At the r²SCAN+rVV10 level, a surface O atom (bonded to Si, and to Si of the adsorbate; 0.4 Å below the adsorbate-free surface's top heavy atom) beside the adsorbed product of the step O-H* + SiMe3(OEt) → O-SiMe2(OEt)* + CH4 on amorphous SiO$_2$ with 4.1 OH groups/nm² (coverage 0.69 per nm²) (remark: one small patch, and a learned potential made the glass; the surface is metastable, as it has a lower form; the product may have lower forms) shows an O-Si bond distance of 1.60 Å and a distance from surface O to the bonded Si atom of the adsorbate of 1.65 Å.